Computed values

aqueous GeH(SiH3)F-SiH3 + F⁻ reaction (Ge–Si cleavage, SiGe cluster model), 3 additional explicit waters, etchant concentration 1 mol/L, direct mechanism with no adduct formation, alternative to the lowest-energy path located
functional: LC-ωPBE-D3(BJ)/SMD//B3LYP-D4
remark: this method missed its lab check; rough, as a constrained structure stands in for a saddle; ωB97M-V's barriers for Ge and SiGe are far above those from measured etch rates
Gibbs energy of activation at 25 °C taken as the largest increase from the reactants or any preceding minimum: 160.3 kJ mol⁻¹

Si-H bond cleavage in Si(GeH3)3-H (SiGe cluster model) by aqueous OH⁻, associative pathway, 3 additional explicit waters, etchant concentration 1 mol/L
functional: ωB97M-V/SMD//B3LYP-D4
remark: this method missed its lab check
Gibbs energy of activation at 25 °C taken as the largest increase from the reactants or any preceding minimum: 78.4 kJ mol⁻¹
per-bond log10 TST rate (rate in s⁻¹) for 1 M etchant at T = 25 °C: -0.9
decimal logarithm of the second-order Eyring rate coefficient per bond in dm³ mol⁻¹ s⁻¹ at 25 °C and infinite dilution: -0.9

breaking in water of the molybdenum–oxygen bond of MoO2(OH)-OMoO2OH, a cluster mimicking MoO3, by NH2OH binding through its own oxygen, 3 added explicit waters, c(etchant) = 1 mol/L, via initial addition of the new group to the metal
functional: r2SCAN-D4/SMD//B3LYP-D4
remark: this method missed its lab check; rough, as its top isn't a saddle; the metal has fewer neighbors than in many solids, so may react far more easily than its film; the metal may hold too few waters; ωB97M-V's barriers on metals are below measured ones; forms with a further bridge, which can be much lower, were left out
Gibbs energy of activation at 25 °C taken as the largest increase from the reactants or any preceding minimum: 47.9 kJ mol⁻¹
per-bond log10 TST rate (rate in s⁻¹) for 1 M etchant at T = 25 °C: 4.4

reaction of Hf(OH)3-NH2 (a model cluster for the oxidized hafnium nitride surface) with H2O2 in water that breaks the Hf–N bond without O–O cleavage, 3 added explicit waters, c(etchant) = 1 mol/L, via initial addition of the new group to the metal
functional: LC-ωPBE-D3(BJ)/SMD//B3LYP-D4
remark: this method missed its lab check; the metal has fewer neighbors than in many solids, so may react far more easily than its film; the metal may hold too few waters; ωB97M-V's barriers on metals are below measured ones
Gibbs energy of activation at 25 °C taken as the largest increase from the reactants or any preceding minimum: 53.6 kJ mol⁻¹
per-bond log10 TST rate (rate in s⁻¹) for 1 M etchant at T = 25 °C: 3.4

the aqueous cleavage of the Si-O bond of SiF3-OAs(OH)2 (a cluster model of arsenic-doped oxide) by acid hydrolysis with H3O⁺, 3 further explicit waters, etchant at 1 mol/L, associative path
functional: ωB97M-V/C-PCM//B3LYP-D4
remark: this method missed its lab check; probably too high, as the hydronium must stay beside the bond
Gibbs energy of activation at 25 °C taken as the largest increase from the reactants or any preceding minimum: 73.3 kJ mol⁻¹
per-bond log10 TST rate (rate in s⁻¹) for 1 M etchant at T = 25 °C: 0.0

Si–O bond cleavage in Si(OH)3-OSi(OH)3 (a cluster model of SiO2) by HF in aqueous solution, 3 extra explicit H2O, [etchant] = 1 M, associative alternative to the lowest pathway found
functional: ωB97M-V/C-PCM//B3LYP-D4
remark: this method missed its lab check
Gibbs energy of activation at 25 °C taken as the largest increase from the reactants or any preceding minimum: 71.7 kJ mol⁻¹

the aqueous cleavage of the Si-C bond of Si(OH)2F-CH2SiH3 (a cluster model of SiC or SiCO) by HF, 3 further explicit waters, etchant at 1 mol/L, a second alternative to the lowest path found, associative path
functional: PBE0-D3(BJ)/SMD//B3LYP-D4
remark: this method missed its lab check
Gibbs energy of activation at 25 °C taken as the largest increase from the reactants or any preceding minimum: 154.2 kJ mol⁻¹

the aqueous cleavage of the Si-N bond of Si(NHSiH3)2(OH)-NHSiH3 (a cluster model of silicon nitride) by NH2O⁻, 3 further explicit waters, etchant at 1 mol/L, associative path
functional: ωB97M-V/C-PCM//B3LYP-D4
remark: this method missed its lab check; ωB97M-V's Si-N barriers are far below those from measured etch rates
Gibbs energy of activation at 25 °C taken as the largest increase from the reactants or any preceding minimum: 54.3 kJ mol⁻¹
per-bond log10 TST rate (rate in s⁻¹) for 1 M etchant at T = 25 °C: 3.3

aqueous cleavage of the Si-F bond of Si(OSiH3)3-F (a cluster model of fluorinated SiO2) by water (helped by F⁻), associative pathway, 3 additional explicit waters, etchant concentration 1 mol/L
functional: LC-ωPBE-D3(BJ)/SMD//B3LYP-D4
remark: this method missed its lab check
Gibbs energy of activation at 25 °C taken as the largest increase from the reactants or any preceding minimum on or off the reaction path: 57.4 kJ mol⁻¹
per-bond log10 TST rate (rate in s⁻¹) for 1 M etchant at T = 25 °C: 2.7

OH⁻ attack on a Si(OH)3-NHCH3 cluster representing SiCN with Si–N bond rupture in aqueous medium, 3 extra explicit H2O, [etchant] = 1 M, associative alternative to the lowest pathway found
functional: ωB97M-V/C-PCM//B3LYP-D4
remark: this method missed its lab check; ωB97M-V's Si-N barriers are far below those from measured etch rates
Gibbs energy of activation at 25 °C taken as the largest increase from the reactants or any preceding minimum: 57.3 kJ mol⁻¹

Si-Ge bond oxidation in an aqueous medium with H2O2 as the oxidizing agent (SiGe represented by a SiH(GeH3)(SiH3)-GeH3 cluster), 3 additional explicit water molecules, 1 M etchant, stepwise oxidation
functional: ωB97M-V/SMD//B3LYP-D4
remark: this method missed its lab check; ωB97M-V's barriers for Ge and SiGe are far above those from measured etch rates
Gibbs energy of activation at 25 °C taken as the largest increase from the reactants or any preceding minimum: 139.8 kJ mol⁻¹
per-bond log10 TST rate (rate in s⁻¹) for 1 M etchant at T = 25 °C: -11.7
decimal logarithm of the second-order Eyring rate coefficient per bond in dm³ mol⁻¹ s⁻¹ at 25 °C and infinite dilution: -11.7

the aqueous cleavage of the Si-C bond of SiF-CH2 at a corner of the cage Si4(CH2)6, whose other corners bear H (a cluster model of SiC) by HF, 3 further explicit waters, etchant at 1 mol/L, associative path
functional: ωB97M-V/SMD//B3LYP-D4
remark: this method missed its lab check
Gibbs energy of activation at 25 °C taken as the largest increase from the reactants or any preceding minimum: 175.0 kJ mol⁻¹
per-bond log10 TST rate (rate in s⁻¹) for 1 M etchant at T = 25 °C: -17.9
decimal logarithm of the second-order Eyring rate coefficient per bond in dm³ mol⁻¹ s⁻¹ at 25 °C and infinite dilution: -17.9

reaction of HF2⁻ with the SiGe oxide model cluster SiF3-OGe(OH)3 in water that breaks the Si–O bond, microsolvated by 3 additional waters, etchant at 1 mol L⁻¹, second alternative to the lowest-energy path found, associative mechanism
functional: ωB97M-V/SMD//B3LYP-D4
remark: this method missed its lab check; rough, as a constrained structure stands in for a saddle
Gibbs energy of activation at 25 °C taken as the largest increase from the reactants or any preceding minimum: 26.7 kJ mol⁻¹

reaction of [BF2(OH)-OH]⁻ with HF in water that breaks the B-O bond of the anion, 3 additional explicit water molecules, 1 M etchant, dissociative pathway
functional: PBE0-D3(BJ)/SMD//B3LYP-D4
remark: this method missed its lab check; rough, as its top isn't a saddle
Gibbs energy of activation at 25 °C taken as the largest increase from the reactants or any preceding minimum: 60.9 kJ mol⁻¹
per-bond log10 TST rate (rate in s⁻¹) for 1 M etchant at T = 25 °C: 2.1

the aqueous oxidation of the Ge-H bond of Ge(SiH3)2F-H (a cluster model of SiGe) by H2O2, 3 further explicit waters, etchant at 1 mol/L, multistep oxidation
functional: ωB97M-V/C-PCM//B3LYP-D4
remark: this method missed its lab check; probably too high, as this functional overestimates saddles with a long O-O bond; ωB97M-V's barriers for Ge and SiGe are far above those from measured etch rates
Gibbs energy of activation at 25 °C taken as the largest increase from the reactants or any preceding minimum: 142.8 kJ mol⁻¹
per-bond log10 TST rate (rate in s⁻¹) for 1 M etchant at T = 25 °C: -12.2

Si–N bond-breaking reaction between NH3 and Si(NHSiH3)2(OH)-NHSiH3 (silicon nitride in the cluster approximation) under aqueous conditions, associative pathway, 3 additional explicit waters, etchant concentration 1 mol/L
functional: PBE0-D3(BJ)/SMD//B3LYP-D4
remark: this method missed its lab check; ωB97M-V's Si-N barriers are far below those from measured etch rates
Gibbs energy of activation at 25 °C taken as the largest increase from the reactants or any preceding minimum: 91.1 kJ mol⁻¹
per-bond log10 TST rate (rate in s⁻¹) for 1 M etchant at T = 25 °C: -3.2

the aqueous cleavage of the Si-O bond of Si(OH)2F-OH by F⁻, 3 further explicit waters, etchant at 1 mol/L, associative path
functional: r2SCAN-D4/SMD//B3LYP-D4
remark: this method missed its lab check
Gibbs energy of activation at 25 °C taken as the largest increase from the reactants or any preceding minimum: 65.3 kJ mol⁻¹
per-bond log10 TST rate (rate in s⁻¹) for 1 M etchant at T = 25 °C: 1.3

Si-Si bond cleavage in Si(OH)3-SiH3 (a cluster model of silicon) by HCl in aqueous solution, microsolvated by 3 additional H2O, c(preassociated etchant) = 1 mol/L, direct path without an adduct
functional: ωB97M-V/C-PCM//B3LYP-D4
remark: this method missed its lab check
Gibbs energy of activation at 25 °C taken as the largest increase from the reactants or any preceding minimum: 126.3 kJ mol⁻¹
per-bond log10 TST rate (rate in s⁻¹) for 1 M preassociated etchant at T = 25 °C: -9.3

Si–N scission by H2O (aq, H3PO4-assisted) at corner Si(OH)-NH of cage Si4(NH)6 (Si3N4 cluster model, H at other corners), associative pathway, 3 additional explicit waters, etchant concentration 1 mol/L
functional: ωB97M-V/C-PCM//B3LYP-D4
remark: this method missed its lab check; ωB97M-V's Si-N barriers are far below those from measured etch rates
Gibbs energy of activation at 25 °C taken as the largest increase from the reactants or any preceding minimum: 52.6 kJ mol⁻¹
per-bond log10 TST rate (rate in s⁻¹) for 1 M etchant at T = 25 °C: 3.6

Y–O bond cleavage in Y(OH)2(H2O)-OY(OH)2(H2O) (a cluster model of Y2O3) by HF in aqueous solution, alternative path (not the lowest found) with the incoming ligand adding to the metal first, 3 extra explicit waters, 1 M etchant
functional: r2SCAN-D4/SMD//B3LYP-D4
remark: this method missed its lab check; the metal has fewer neighbors than in many solids, so may react far more easily than its film; the metal may hold too few waters; ωB97M-V's barriers on metals are below measured ones; forms with a further bridge, which can be much lower, were left out
Gibbs energy of activation at 25 °C taken as the largest increase from the reactants or any preceding minimum: 32.2 kJ mol⁻¹

aqueous cleavage of the Si-O bond of Si(OH)2-O in the ring Si(OH)2O(Si(OH)2O)2 (a cluster model of strained SiO2) by OH⁻, 3 extra explicit H2O, [etchant] = 1 M, associative alternative to the lowest pathway found
functional: ωB97M-V/SMD//B3LYP-D4
remark: this method missed its lab check
Gibbs energy of activation at 25 °C taken as the largest increase from the reactants or any preceding minimum: 61.0 kJ mol⁻¹

the aqueous cleavage of the Si-O bond of Si(CH3)(OH)2-OSiH3 (a cluster model of a low-k organosilicate) by acid hydrolysis with H3O⁺, 3 further explicit waters, etchant at 1 mol/L, associative path
functional: PBE0-D3(BJ)/SMD//B3LYP-D4
remark: this method missed its lab check; probably too high, as the hydronium must stay beside the bond
Gibbs energy of activation at 25 °C taken as the largest increase from the reactants or any preceding minimum: 87.5 kJ mol⁻¹
per-bond log10 TST rate (rate in s⁻¹) for 1 M etchant at T = 25 °C: -2.5

B–O cleavage of [B(OH)3-OSiH3]⁻(aq) by HF2⁻(aq) (borosilicate glass cluster model), 3 additional explicit water molecules, 1 M etchant, dissociative pathway
functional: ωB97M-V/C-PCM//B3LYP-D4
remark: this method missed its lab check; continuum solvation is poor at so high a charge
Gibbs energy of activation at 25 °C taken as the largest increase from the reactants or any preceding minimum: 38.7 kJ mol⁻¹
per-bond log10 TST rate (rate in s⁻¹) for 1 M etchant at T = 25 °C: 6.0

Y–O bond cleavage in Y(OH)F(H2O)-OY(OH)2(H2O) (a cluster model of Y2O3) by HCl in aqueous solution, with 3 extra explicit solvent waters and 1 molar etchant (already assembled), an alternative to the lowest-lying pathway found, new ligand first attaches to the metal center
functional: r2SCAN-D4/SMD//B3LYP-D4
remark: this method missed its lab check; the metal has fewer neighbors than in many solids, so may react far more easily than its film; the metal may hold too few waters; ωB97M-V's barriers on metals are below measured ones; forms with a further bridge, which can be much lower, were left out
Gibbs energy of activation at 25 °C taken as the largest increase from the reactants or any preceding minimum: 48.1 kJ mol⁻¹

the aqueous cleavage of the Si-N bond of Si(OH)3-NH2 (a cluster model of silicon nitride) by water (helped by H3PO4), 3 further explicit waters, etchant at 1 mol/L, associative path
functional: DLPNO-CCSD(T)/CBS//B3LYP-D4 plus ωB97M-V/SMD solvation
remark: this method missed its lab check; ωB97M-V's Si-N barriers are far below those from measured etch rates
Gibbs energy of activation at 25 °C taken as the largest increase from the reactants or any preceding minimum on or off the reaction path: 52.8 kJ mol⁻¹
per-bond log10 TST rate (rate in s⁻¹) for 1 M etchant at T = 25 °C: 3.5

Si-Si bond cleavage in Si(SiH3)2(OH)-SiH3 (a cluster model of silicon) by HCl in aqueous solution, microsolvated by 3 additional H2O, c(preassociated etchant) = 1 mol/L, direct path without an adduct
functional: LC-ωPBE-D3(BJ)/SMD//B3LYP-D4
remark: this method missed its lab check
Gibbs energy of activation at 25 °C taken as the largest increase from the reactants or any preceding minimum: 131.8 kJ mol⁻¹
per-bond log10 TST rate (rate in s⁻¹) for 1 M preassociated etchant at T = 25 °C: -10.3

aqueous oxidation of the Ge-H bond of GeH(GeH3)2-H (a cluster model of germanium) by H2O2 with HF, 3 extra waters included explicitly, relative to the preassociated etchant at 1 M, single-step oxidation path
functional: r2SCAN-D4/SMD//B3LYP-D4
remark: this method missed its lab check; B3LYP-D4 and ωB97M-V disagree, so the saddle may be misplaced; ωB97M-V's barriers for Ge and SiGe are far above those from measured etch rates
Gibbs energy of activation at 25 °C taken as the largest increase from the reactants or any preceding minimum: 79.7 kJ mol⁻¹
per-bond log10 TST rate (rate in s⁻¹) for 1 M preassociated etchant at T = 25 °C: -1.2

rupture of the Si–N linkage of the Si(NH2)2-NH moiety in a ring-shaped silicon nitride model cluster, Si(NH2)2NH(SiH2NH)2, by HF in water, associative pathway, 3 additional explicit waters, etchant concentration 1 mol/L
functional: LC-ωPBE-D3(BJ)/SMD//B3LYP-D4
remark: this method missed its lab check; probably overstates the barrier, as another protonated group would leave first; ωB97M-V's Si-N barriers are far below those from measured etch rates
Gibbs energy of activation at 25 °C taken as the largest increase from the reactants or any preceding minimum: 40.4 kJ mol⁻¹
per-bond log10 TST rate (rate in s⁻¹) for 1 M etchant at T = 25 °C: 5.7

the aqueous cleavage of the Si-C bond of SiF3-CH3 (a cluster model of a low-k organosilicate) by water, 4 further explicit waters, in pure water, an alternative to the lowest path found, associative path
functional: PBE0-D3(BJ)/SMD//B3LYP-D4
remark: this method missed its lab check
Gibbs energy of activation at 25 °C taken as the largest increase from the reactants or any preceding minimum: 150.2 kJ mol⁻¹

Si–N bond-breaking reaction between HCl and Si(NH2)2F-NHSiH3 (silicon nitride in the cluster approximation) under aqueous conditions, 3 more waters included explicitly, 1 mol dm⁻³ etchant with its components already associated, proceeds associatively, not by the lowest path found
functional: PBE0-D3(BJ)/SMD//B3LYP-D4
remark: this method missed its lab check; ωB97M-V's Si-N barriers are far below those from measured etch rates
Gibbs energy of activation at 25 °C taken as the largest increase from the reactants or any preceding minimum: 114.2 kJ mol⁻¹

Si–O bond cleavage in Si(OH)2F-OSi(OH)3 (a cluster model of SiO2) by HCl in aqueous solution, 1 M pre-complexed etchant, +3 explicit H2O, associative route
functional: r2SCAN-D4/SMD//B3LYP-D4
remark: this method missed its lab check
Gibbs energy of activation at 25 °C taken as the largest increase from the reactants or any preceding minimum: 91.4 kJ mol⁻¹
per-bond log10 TST rate (rate in s⁻¹) for 1 M preassociated etchant at T = 25 °C: -3.2

the aqueous cleavage of the Ge-Si bond of GeH2(SiH3)-SiH3 (a cluster model of SiGe) by water (helped by ethylenediamine), 3 further explicit waters, etchant at 1 mol/L, direct path with no adduct
functional: PBE0-D3(BJ)/SMD//B3LYP-D4
remark: this method missed its lab check; rough, as its top isn't a saddle; ωB97M-V's barriers for Ge and SiGe are far above those from measured etch rates
Gibbs energy of activation at 25 °C taken as the largest increase from the reactants or any preceding minimum: 141.5 kJ mol⁻¹
per-bond log10 TST rate (rate in s⁻¹) for 1 M etchant at T = 25 °C: -12.0